First-principles data

crystal, case, method, remark, stable charge state at the VBM of amorphous InGaZnO4 [e], stable charge state at the CBM of amorphous InGaZnO4 [e]
an O vacancy with added N near the interface of amorphous SiO2 on amorphous InGaZnO4, 6.3 Å into the amorphous InGaZnO4 from interface 2, TASK, one site in one model; shallow levels aren't counted; includes a wider rearrangement of the stack; a more oxidized form may be more stable; its depth differs with its charge, 5, -1